Simulation summary

RbIrSe₂ (#164) was studied in GGA-PBEsol (remark: without LO-TO splitting), where its top zone-centre optical mode equals 219 cm-1. SrClBr (P4/nmm) was studied in r²SCAN (remark: without LO-TO splitting), where its top zone-centre optical mode equals 177 cm-1.